DFT results

r²SCAN on r²SCAN+rVV10 geometries gives a surface O atom (bonded to Si, and to Hf of the adsorbate; 0.2 Å above the adsorbate-free surface's top heavy atom) beside the adsorbed product of the step O-Hf(MeCp)2(OMe)* + H → O-Hf(MeCp)2* + MeOH (earlier: Hf(MeCp)2Me(OMe) binds at O-H and loses Me as CH4) on (101) face of alpha-cristobalite SiO₂ carrying 4.9 hydroxyls per square nanometre as single silanols (areal coverage of 0.61 per square nanometer) (remark: the product may have lower forms) a Bader charge of O (ground state) of -1.50 e and a Bader charge of O (with the core hole, counting its charge) of -0.85 e.